compound  space group  system  method  remark  effective mass of electrons [mₑ]  experiment
CsKTeSe  P3m1  -  DFT (r2SCAN)  -  0.37  -
C14H14N4O4  P-1  at p = 4 GPa  DFT (LDA)  -  2.34  -
LiAcFeH6  P3m1  -0.5% uniaxial strain along [0001]  DFT (r2SCAN)  -  0.96  -
C5H9Br4Hg2NO2  P1  -  r2SCAN+rVV10  -  0.85  -
CClN  P4/nmm  -  rVV10  -  0.78  -
CS14  R-3m  -  HSE06+D3(BJ)  -  0.56  -
carbon diselenide  Pa-3  at p = 1.5 GPa  HSEsol  -  1.33  -
LiCdCl3  Cmc21  at the lattice parameters of LiZnCl3  rev-vdW-DF2  -  0.46  -
Ca2ZrO4  I4/mmm  -  vdW-DF  doubtful  0.57  -
LaGaB2O6  R-3  at the lattice parameters of YGaB2O6  DFT (r2SCAN)  -  1.46  -
ordered In0.2Ga0.8N  Cm  at p = 6 GPa  DFT-PBEsol  -  0.13  -
2H-SnS2  P-3m1  -  TASK  -  0.50  -
ordered Cs0.5K0.5O  C2/c  -  LAK  -  1.01  -
KYHfTiO6  F-43m  at 8 GPa  mBJ  -  0.62  -
CH4N2Se  P4/nmm  -  r2SCAN+D3(BJ)  -  0.76  -
NaCaHfNbO6  F-43m  -  DFT (r2SCAN)  -  0.52  -
La2CCl2  P-3m1  -  HISS  -  0.53  -
cubic perovskite cesium manganese trichloride  -  -  hybrid DFT (HSE06)  -  0.35  -
SnS  P21/m  +2% biaxial strain in the (001) plane, other dimensions held  r2SCAN+rVV10  -  0.23  unstrained SnS (Pnma): electron mass 0.45 m_e (density-of-states, approximate)
MgInF5  C2/c  -  DFT-PBEsol  -  0.55  -
strontium hafnium selenide  I4/mcm  -  DFT (r2SCAN)  -  0.34  -
dimorphite (tetraarsenic trisulfide)  -  at p = 2 GPa  r2SCAN+D3(BJ)  -  0.91  -
BeAg2SiS4  P1  -  DFT (r2SCAN)  -  0.36  -
double perovskite strontium aluminum niobate  -  under biaxial strain of +2.25% in the (111) plane, other dimensions fixed  BEEF-vdW  doubtful: the result may have an error that comes from the set-up or the analysis  1.02  -
ScYSe3  P21/m  -  DFT (LDA)  -  0.74  -
MoCl6  P-31m  -  rev-vdW-DF2  -  0.88  -
C10H12N2S4  P-1  -  r2SCAN+D3(BJ)  -  1.96  -
tungsten disulphide  P-6m2  at p = 1.5 GPa  mTASK  doubtful  0.40  -
CsPo  Pbam  +3% biaxial strain in the (001) plane  optB88-vdW  -  0.69  -
3R-MoSe2  R3m  +2% uniaxial strain along [0001], other dimensions held  r2SCAN+D3(BJ)  -  0.63  MoSe2 (P63/mmc): electron mass 0.8 m_e (monolayer)
C2H7N3O2  P-1  at 1 GPa  HSE06+D3(BJ)  -  2.97  -
CH4N2Te  Pnma  -  rVV10  -  1.08  -